Calculated properties

We ran hybrid DFT (HSE06) on the Cu_Si defect in Si (silicon) and found that its minimum Cu–Si interatomic distance in charge state -2 is 2.25 Å and its displacement of Cu from the lattice site in charge state -2 is 0.03 Å.
When the Cu_Si defect in tetragonal GeSi₃ (P4̄m2) (an ordered alloy, on the 2g site with 2 Si + 2 Ge neighbours at a mean 2.38 Å) is calculated with hybrid DFT (HSE06), the minimum Cu–Si interatomic distance in charge state 0 is 2.27 Å, the displacement of Cu from the lattice site in charge state 0 is 0.17 Å, the minimum Cu–Si interatomic distance in charge state -1 is 2.27 Å, the displacement of Cu from the lattice site in charge state -1 is 0.13 Å, the minimum Cu–Si interatomic distance in charge state -2 is 2.26 Å and the displacement of Cu from the lattice site in charge state -2 is 0.10 Å.